DFT results

Calculations on Al₂NP [R3m] (Pm-ordered, unlike-pair fraction 50%) with GGA-PBE (remark: doubtful: it includes the strain energy of another functional's geometry) yield an energy per atom referenced to the R3m atomic arrangement of 0.003 meV per atom.
Calculations on GaNbO4 [Pmc21] (+2.25% shear strain between [100] and [010]) with GGA-PBEsol yield an average distance from each atom to its closest neighbor of 1.831 Å, a shortest O–neighbor distance in the first coordination shell of 1.764 Å and a d_max from O to its first coordination shell of 2.053 Å.